When SiF$_{2}$ on the Ru(0001) surface covered by one monolayer of H occupying fcc threefold hollows (not dissociated, surface concentration 0.99E14 cm-2) is calculated with rev-vdW-DF2 (remark: a bond of the surface opens), the shortest bond from adsorbate Si to surface Ru is 2.32 Å.
When SiCl2OH adsorbed on Ru/Si-terminated CsCl-type RuSi(110) is calculated with rev-vdW-DF2, the shortest bond from adsorbate Si to surface Ru is 2.35 Å, the shortest bond from adsorbate Cl to surface Ru is 2.56 Å, the O-H bond length within the adsorbate is 0.97 Å, the O-Si bond length within the adsorbate is 1.65 Å and the longest Si-Cl bond length within the adsorbate is 2.25 Å.